Computed values

Q: What does r2SCAN give for a nanosheet of MoSeTe (remark: doubtful)?
A: The E_vac − E_CBM is 4.32 eV.

Q: What does PBEsol give for AlAsGaP (Pm, no. 6) (1/1 SL)?
A: The average nearest-neighbor distance around As (CN = 4) is 2.444 Å and the average nearest-neighbor distance around P (CN = 4) is 2.372 Å.

Q: What does PBEsol give for MnNiPdPt (Pmmm, no. 47)?
A: The density of states within about 0.4 eV of the Fermi energy is 0.936 states/eV per atom, the near-EF spin polarization is 12.76 % and the largest on-site spin moment is 3.493 μB.

Task: estimate the PBEsol result for BaSrAl8 (P4/nmm) (2 + 2 superlattice).
Answer: density of states within about 0.4 eV of the Fermi energy 0.271 states/eV per atom

Q: What does rev-vdW-DF2 give for a nanosheet of boron phosphide?
A: The E_vac − E_CBM is 4.33 eV.

Q: What does PBEsol give for PdPtAs4 (P-1) (1 + 1 superlattice)?
A: The bulk elastic modulus is 97 GPa.

Task: estimate the MACE-MPA-0 (machine-learned potential) result for ordered PdGe0.5Si0.5 (Pmn21, no. 31).
Answer: formation energy per atom -0.50 eV per atom

Task: estimate the PBE result for MnFeCo2Pt2Ni2 (P4mm) (1 + 1 superlattice).
Answer: formation energy per atom -0.11 eV per atom

Q: What does PBEsol give for Al2AsGa2P2Sb (Cm, no. 8) (2/2 SL)?
A: The density ρ is 4.101 g/cm³, the average nearest-neighbor distance is 2.409 Å, the lattice constant a is 13.33 Å, the lattice parameter b is 4.016 Å, the length of lattice vector c is 6.948 Å and the lattice angle β of the conventional cell is 100.1 deg.

Task: estimate the PBE+D3 result for a nanosheet of Al2CuS4 (2L, θ = 0°, S aligned over a deeper S atom) (remark: doubtful).
Answer: WF 6.59 eV

Q: What does PBE give for GeHfO8Zr2 (P1, no. 1) (2/2 SL)?
A: The formation energy per atom is -2.95 eV per atom.

Q: What does r2SCAN give for SSe2TeZn4 (P3m1, no. 156) (1/1 SL)?
A: The hole eff. mass (directional harmonic avg.) is 0.314 m₀.

Task: estimate the PBE result for F2NbO4Ta (Pmmm, no. 47) (3/3 SL) (remark: doubtful).
Answer: hole eff. mass (directional harmonic avg.) 1.682 m₀

Task: estimate the LDA result for BrF2La2Sb (P4mm, no. 99) (remark: doubtful: it includes the strain energy of another functional's geometry).
Answer: formation energy per atom -2.77 eV per atom

Task: estimate the HSE06@PBE result for Br2Cl2Zr (P-1, no. 2) (1/1 SL).
Answer: calculated VBM–CBM gap 4.30 eV

Task: estimate the revPBE result for Ruddlesden–Popper Li2Nb2O7Sr (I4/mmm, no. 139).
Answer: hole eff. mass (directional harmonic avg.) 1.652 m₀

Q: What does r2SCAN give for NaBiSe2 (P3m1) (remark: doubtful)?
A: The me* is 0.53 m₀.

Q: What does LDA give for SSe3SnZr (P3m1, no. 156) (1/1 SL) (remark: doubtful: the gap is so narrow that the bands may be inverted)?
A: The hole eff. mass (directional harmonic avg.) is 0.458 m₀.

Task: estimate the r2SCAN result for AsC2PV4 (P-3m1, no. 164) (2/2 SL).
Answer: density of states within about 0.4 eV of the Fermi energy 0.492 states/eV per atom

Task: estimate the PBEsol result for BiIn2S4Sb (C2/m, no. 12).
Answer: cell volume per atom 24.1 A^3/atom

Q: What does SevenNet-l3i5 (machine-learned potential) give for Hf2O8SnZr (Cmmm, no. 65) (2/2 SL)?
A: The cell volume per atom is 12.9 A^3/atom.

Q: What does r2SCAN give for a nanosheet of PtSSe (remark: doubtful)?
A: The ionization potential (IP) is 6.64 eV.

Task: estimate the PBEsol result for B4TaTi (P6/mmm, no. 191) (2/2 SL).
Answer: density ρ 8.641 g/cm³, average nearest-neighbor distance 1.971 Å, lattice constant a 3.060 Å, length of lattice vector c 12.90 Å, average nearest-neighbor distance around Ti (CN = 12) 2.362 Å and average nearest-neighbor distance around Ta (CN = 12) 2.421 Å

Q: What does PBE give for MgN2SrZn (P2/m, no. 10) (1/1 SL)?
A: The hole eff. mass (directional harmonic avg.) is 0.357 m₀.